MACE-MPA-0 (machine-learned potential) run on HfMn (space group Pm-3m, no. 221) finished: modulus of rigidity (Hill average) = 76.79 GPa, Hill-averaged Young's modulus = 191.8 GPa, elastic modulus C11 = 236.6 GPa, elastic modulus C12 = 72.48 GPa, elastic modulus C44 = 73.48 GPa, Poisson's ratio (Voigt–Reuss–Hill average) = 0.249
PBEsol run on HfN₂Zr (space group P4/mmm, no. 123), (001) biaxial strain, ε = +1% finished: relative change in the (001) interplanar spacing = -0.314 %
PBE run on YScBN3 (space group C2/m) (remark: doubtful) finished: electron effective mass m* = 0.27 m₀
PBE+D3(BJ) run on CdO₂Sn (space group P2₁/m, no. 11), lattice fixed to that of SnZnO₂ finished: average distance from each atom to its closest neighbor = 2.082 angstrom, mean distance d_avg of the 4 nearest atoms from the Cd site = 2.244 angstrom